Q: What does r²SCAN give for interstitial B in monoclinic HfO2 (space group P21/c) (net spin 1 μB at charge +2 and 0 μB at charge +1, in a metastable form at charge +2) (remark: one charge is never the lowest (negative U); such values missed their lab check)?
A: The relaxation energy in charge state +2, from the equilibrium geometry of charge state +1 is 1.36 eV, the S (q = +2, from the q = +1 geometry) is 35, the energy of the effective phonon mode at charge +2, 1D configuration coordinate for the +2/+1 transition is 34 meV, the relaxation energy in charge state +1, from the equilibrium geometry of charge state +2 is 1.33 eV, the S (q = +1, from the q = +2 geometry) is 33 and the energy of the effective phonon mode at charge +1, 1D configuration coordinate for the +2/+1 transition is 35 meV.

Q: What does HSE06 give for Ta on Si's site in beta-Si3N4 (space group P63/m) (net spin 1 μB at charge 0 and 0 μB at charge -1) (remark: the spin is unsure; a lower electronic state was found; such values missed their lab check)?
A: The relaxation energy in charge state 0, from the equilibrium geometry of charge state -1 is 1.25 eV, the S (q = 0, from the q = -1 geometry) is 28, the energy of the effective phonon mode at charge 0, 1D configuration coordinate for the 0/-1 transition is 40 meV, the relaxation energy in charge state -1, from the equilibrium geometry of charge state 0 is 0.95 eV, the S (q = -1, from the q = 0 geometry) is 22 and the energy of the effective phonon mode at charge -1, 1D configuration coordinate for the 0/-1 transition is 37 meV.

Q: What does HISS give for the Si self-interstitial in low quartz (silicon dioxide) (total magnetic moment 0 μB for q = +4 and 1 μB for q = +3, metastable configuration at q = +4) (remark: one charge is never the lowest (negative U); an unsure charge correction; such values missed their lab check)?
A: The relaxation energy in charge state +4, from the equilibrium geometry of charge state +3 is 3.38 eV and the relaxation energy in charge state +3, from the equilibrium geometry of charge state +4 is 3.00 eV.

Task: estimate the HISS result for a pair made of substitutional Au and F at an interstitial site in diamond cubic silicon (μ_tot(q = +1) = 1 μB, μ_tot(q = 0) = 2 μB) (remark: it has rearranged away from the named sites; the spin is unsure; such values missed their lab check).
Answer: relaxation energy in charge state +1, from the equilibrium geometry of charge state 0 0.12 eV, S (q = +1, from the q = 0 geometry) 9.2, energy of the effective phonon mode at charge +1, 1D configuration coordinate for the +1/0 transition 13 meV, relaxation energy in charge state 0, from the equilibrium geometry of charge state +1 0.12 eV, S (q = 0, from the q = +1 geometry) 9.2 and energy of the effective phonon mode at charge 0, 1D configuration coordinate for the +1/0 transition 13 meV

Task: estimate the DD-r2SCAN result for Be substituting for C in 4H-silicon carbide (space group P63mc) (C(k) site, total magnetization 1 μ_B (q = +3) and 0 μ_B (q = +2)) (remark: it has rearranged away from the named sites; a lower electronic state was found; such values missed their lab check).
Answer: relaxation energy in charge state +3, from the equilibrium geometry of charge state +2 0.69 eV, S (q = +3, from the q = +2 geometry) 18, energy of the effective phonon mode at charge +3, 1D configuration coordinate for the +3/+2 transition 34 meV, relaxation energy in charge state +2, from the equilibrium geometry of charge state +3 0.72 eV, S (q = +2, from the q = +3 geometry) 16 and energy of the effective phonon mode at charge +2, 1D configuration coordinate for the +3/+2 transition 41 meV

Q: What does DD-r2SCAN give for Ni substituting for Ga in alpha-gallium(III) nitride (μ_tot(q = 0) = 3 μB, μ_tot(q = -1) = 2 μB) (remark: such values missed their lab check)?
A: The relaxation energy in charge state 0, from the equilibrium geometry of charge state -1 is 0.56 eV, the S (q = 0, from the q = -1 geometry) is 8.9, the energy of the effective phonon mode at charge 0, 1D configuration coordinate for the 0/-1 transition is 57 meV, the relaxation energy in charge state -1, from the equilibrium geometry of charge state 0 is 0.57 eV, the S (q = -1, from the q = 0 geometry) is 9.4 and the energy of the effective phonon mode at charge -1, 1D configuration coordinate for the 0/-1 transition is 55 meV.